First-principles data

## Cs2MgNp2S6 [C2/m]
DFT-HSE06 results
theoretical lowest direct bandgap: 2.57 eV